DFT results

We ran r²SCAN on r²SCAN+rVV10 geometries on a surface Cu atom (bonded to 7 Cu, and to N of the adsorbate; 0.1 Å above the adsorbate-free surface's top heavy atom; one of 4 alike) beside the adsorbed product of the step N2H4 → NH2* + NH2* (N2H4 dissociates at its N-N bond) on pristine copper (110) substrate (θ = 0.93 nm⁻²) (remark: the product may have lower forms) and found that its Bader charge of Cu (ground state) is 0.23 e and its Bader charge of Cu (with the core hole, counting its charge) is 0.71 e. We ran r2SCAN meta-GGA on the complex formed by a zirconium dopant on a hafnium site and copper at an interstitial site in monoclinic HfO2 (P2_1/c) (charge -1, atom: Cu with 4 O at 1.95 to 2.38 Å, 4 Hf at 2.54 to 2.81 Å and 1 Zr at 2.58 Å, part of the defect) and found that its Bader charge of Cu (ground state) is 0.01 e. When a surface Cu atom (bonded to 2 O; 0.9 Å below the adsorbate-free surface's top heavy atom; one of 2 alike) beside reacted trisilylamine (split into H8NSi3 (on Cu and O) and H (on Cu)) on clean Cu2O(111) slab (θ = 0.81 nm⁻²) is calculated with r²SCAN on r²SCAN+rVV10 geometries (remark: another termination may be more stable; the surface is metastable, as it has a lower form; other products may be lower), the Bader charge of Cu (ground state) is 0.51 e, the Bader charge of Cu (with the core hole, counting its charge) is 1.06 e and the range of the initial-state Cu 2p3/2 shifts over the like atoms (highest less lowest) is 0.16 eV.